We ran r2SCAN meta-GGA on interstitial N in CuAg (space group P4/nmm) and found that its binding energy of one added N atom is -1.48 eV, its volume that one added N atom takes up is 11.2 Å³ and its change of the cell's net moment with one N atom added is 0.00 μB. When a N interstitial (N_i) in Ta3 W1 (space group Immm, orthorhombic) is calculated with r2SCAN meta-GGA (remark: sensitive to the k-mesh), the binding energy of one added N atom is 2.42 eV.